Calculations on Mo(C2H5)F_ads on molybdenum (110) with rev-vdW-DF2 yield a shortest bond from adsorbate Mo to surface Mo of 2.45 Å, a shortest bond from adsorbate C to surface Mo of 2.41 Å, a shortest bond from adsorbate H to surface Mo of 2.07 Å, a shortest bond from adsorbate F to surface Mo of 2.21 Å, a Mo-C bond length within the adsorbate of 2.16 Å and a longest C-H bond length within the adsorbate of 1.15 Å.
With rev-vdW-DF2, we obtain for MoF5 on Si-terminated tetragonal MoSi2(112) with 7.3 preadsorbed H atoms per nm² (slab area 1.24 × 10⁻¹⁴ cm² per cell) (remark: the surface itself rearranges; the layer rearranges into a higher form than its reference, and a lower one may exist) a shortest bond from adsorbate Mo to surface Mo of 2.85 Å, a shortest bond from adsorbate Mo to surface Si of 2.87 Å, a shortest bond from adsorbate F to surface Si of 1.72 Å and a longest Mo-F bond length within the adsorbate of 2.29 Å.
With rev-vdW-DF2, we obtain for Mo(HN(CH3)2)(N(CH3)2)N adsorbed on Mo/N-terminated β-Mo2N(001) a shortest bond from adsorbate Mo to surface Mo of 2.46 Å, a shortest bond from adsorbate N to surface Mo of 2.10 Å, a longest Mo-N bond length within the adsorbate of 2.26 Å and a longest C-N bond length within the adsorbate of 1.49 Å.